Calculated properties

Compound; Symmetry; System; Theory; Energy relative to the unstrained cell [meV/atom]; Uniaxial stress, positive in tension [GPa]
MgGeP2O8; C2/m; -1% uniaxial strain along [001]; r²SCAN+D3(BJ); 0.415; -1.307